{"compound": "SnPbK2GeTe4", "space_group": "Cm", "method": "r²SCAN", "hole conductivity effective mass (directional harmonic mean) [m_0]": 0.307, "optical transition energy (median) [eV]": 3.304}
{"compound": "GeH3Cl", "space_group": "Cmc21", "method": "r2SCAN+D3(BJ)", "remark": "doubtful", "hole conductivity effective mass (directional harmonic mean) [m_0]": 1.427}
{"compound": "ZnPb3Se3Te", "space_group": "Pmm2", "method": "WC", "remark": "doubtful: the gap is so narrow that the bands may be inverted", "hole conductivity effective mass (directional harmonic mean) [m_0]": 0.490}
{"compound": "MoSnS4", "system": "2D slab, biaxial in-plane strain ε = +3.2%", "method": "GGA-PBEsol", "remark": "doubtful: the gap is so narrow that the bands may be inverted", "hole conductivity effective mass (directional harmonic mean) [m_0]": 0.812}
{"compound": "Na2SiMoN4", "space_group": "I-4", "system": "+4.5% biaxial (001) strain at constant perpendicular cell length", "method": "AM05", "hole conductivity effective mass (directional harmonic mean) [m_0]": 1.710}
{"compound": "BiGaIr2Nb2", "space_group": "I-42d", "system": "constrained to the Nb2Co2GaBi lattice", "method": "r²SCAN", "remark": "doubtful", "hole conductivity effective mass (directional harmonic mean) [m_0]": 0.420}
{"compound": "ordered W0.5Mo0.5O3", "space_group": "R3m", "system": "(0001) biaxial strain, ε = -1%", "method": "MS2", "remark": "doubtful", "hole conductivity effective mass (directional harmonic mean) [m_0]": 1.670}
{"compound": "rock-salt rubidium fluoride", "system": "ε = +2% along [001], all other strain components zero", "method": "vdW-DF-C09", "remark": "doubtful", "hole conductivity effective mass (directional harmonic mean) [m_0]": 2.683}
{"compound": "SrBa3Ge2O6", "space_group": "P-3m1", "method": "rev-vdW-DF2", "hole conductivity effective mass (directional harmonic mean) [m_0]": 0.965}
{"compound": "W3Se2Te4", "space_group": "P3m1", "system": "+0.8% strain applied along the [1-100] axis", "method": "LDA", "hole conductivity effective mass (directional harmonic mean) [m_0]": 0.644}
{"compound": "SeS", "space_group": "P1", "method": "r2SCAN+D4", "remark": "doubtful", "hole conductivity effective mass (directional harmonic mean) [m_0]": 0.812}
{"compound": "Zn2Be2MgS5", "space_group": "R3m", "method": "GGA-PBEsol", "hole conductivity effective mass (directional harmonic mean) [m_0]": 0.516}
{"compound": "TiGeO4", "space_group": "I-4", "system": "-0.75% biaxial strain in the (001) plane", "method": "HSE", "remark": "doubtful", "hole conductivity effective mass (directional harmonic mean) [m_0]": 3.029}
{"compound": "C7H3BrN4", "space_group": "P21", "system": "at 1.5 GPa", "method": "LDA", "hole conductivity effective mass (directional harmonic mean) [m_0]": 1.401}
{"compound": "Ag4HF3", "space_group": "Pm-3m", "method": "r²SCAN", "hole conductivity effective mass (directional harmonic mean) [m_0]": 0.641}
{"compound": "In7AlSb8", "space_group": "Amm2", "method": "r²SCAN", "remark": "doubtful: the gap is so narrow that the bands may be inverted", "hole conductivity effective mass (directional harmonic mean) [m_0]": 0.047}
{"compound": "LiLuF4 (LuLF)", "space_group": "P2/c", "method": "GGA-PBEsol", "remark": "doubtful", "hole conductivity effective mass (directional harmonic mean) [m_0]": 5.316}
{"compound": "La2MgSiO6", "space_group": "R-3", "system": "(0001) biaxial strain, ε = -3.6%", "method": "r²SCAN", "remark": "doubtful", "hole conductivity effective mass (directional harmonic mean) [m_0]": 1.340}
{"compound": "Zn2ScSbO6", "space_group": "R3", "method": "r²SCAN", "hole conductivity effective mass (directional harmonic mean) [m_0]": 3.371}
{"compound": "Mg2Cd3Se4Te", "space_group": "Imm2", "method": "GGA-PBEsol", "remark": "doubtful", "hole conductivity effective mass (directional harmonic mean) [m_0]": 0.306}
{"compound": "AlSrGeH", "space_group": "P3m1", "method": "rev-vdW-DF2", "hole conductivity effective mass (directional harmonic mean) [m_0]": 1.170}
{"compound": "RbTiPO5", "space_group": "Pna21", "system": "at 5 GPa", "method": "GGA-PBEsol", "remark": "doubtful", "hole conductivity effective mass (directional harmonic mean) [m_0]": 1.804}
{"compound": "Li2Ba2SbBi", "space_group": "P-6m2", "method": "LDA", "hole conductivity effective mass (directional harmonic mean) [m_0]": 0.173}
{"compound": "Cd2Mg2CsAs3", "space_group": "Pmmm", "method": "GGA-PBEsol", "hole conductivity effective mass (directional harmonic mean) [m_0]": 0.198}
{"compound": "NbY3O7", "space_group": "Pnma", "method": "GGA-PBEsol", "hole conductivity effective mass (directional harmonic mean) [m_0]": 3.132, "Hill shear modulus [GPa]": 76.88, "Hill-averaged Young's modulus [GPa]": 194.5, "ν_VRH": 0.265, "speed of sound (longitudinal, polycrystalline) [km s⁻¹]": 6.624, "observed": "NbY3O7 (Fm-3m): Young's modulus 236 GPa"}
{"compound": "Bi3SbS3", "space_group": "P21/m", "system": "(100) biaxial strain, ε = -2%", "method": "GGA-PBEsol", "remark": "doubtful: the gap is so narrow that the bands may be inverted", "hole conductivity effective mass (directional harmonic mean) [m_0]": 0.299}
{"compound": "BiSrCs", "space_group": "P4/nmm", "method": "PBEsol+D3(BJ)", "hole conductivity effective mass (directional harmonic mean) [m_0]": 0.754}
{"compound": "NbRb3SeTe3", "space_group": "R3m", "method": "TASK", "hole conductivity effective mass (directional harmonic mean) [m_0]": 0.987}
{"compound": "Mg4ZnS5", "space_group": "R3m", "system": "-1.5% uniaxial strain along [11-20]", "method": "AK13", "hole conductivity effective mass (directional harmonic mean) [m_0]": 0.868}
{"compound": "Ag2ZnF4", "space_group": "I4/mmm", "method": "SG4", "hole conductivity effective mass (directional harmonic mean) [m_0]": 2.115}
{"compound": "InKBr3", "space_group": "R3", "system": "constrained to the KInCl3 lattice", "method": "r²SCAN", "hole conductivity effective mass (directional harmonic mean) [m_0]": 0.896}
{"compound": "GaInRb2As2O", "space_group": "Cm", "system": "pressurized to 3 GPa", "method": "r2SCAN-L", "remark": "doubtful", "hole conductivity effective mass (directional harmonic mean) [m_0]": 0.443}